Computed values

Compound, Case, Functional, Remark, Quadrupole coupling C_Q of ²H [MHz], Field-gradient asymmetry η
amorphous In-Zn oxide (In:Zn = 1:1), "H atom (of a hydroxyl; nearest O at 0.971 and 2.40 Å; its O has In at 2.08 Å (which has 5 O), In at 2.29 Å (6 O), In at 2.44 Å (6 O)) at interstitial H (charge -1; as a hydroxyl; nearest metals In at 2.6 Å, In at 2.7 Å, In at 3.2 Å, In at 3.2 Å and In at 3.4 Å)", r²SCAN, "such values missed their lab check, which had only other elements; a learned potential made the glass; it may ionize in a larger cell; metals trap two of the electrons, and in HSE06 such forms are almost never as stable as charge +1", 0.285, 0.02
amorphous indium-gallium oxide (1:1 In:Ga), "H atom (neighbours In at 1.82 Å (which has 4 O), In at 2.10 Å (4 O); nearest O at 2.61 and 2.71 Å) at an O vacancy holding one H (charge +1; as H on metal; the missing O was bonded to 3 In and 1 Ga; nearest metals In at 2.0 Å, In at 2.1 Å, Ga at 2.4 Å, In at 2.6 Å and In at 3.8 Å)", LAK on r2SCAN geometries, "such values missed their lab check, which had only other elements; a learned potential made the glass", 0.053, 0.35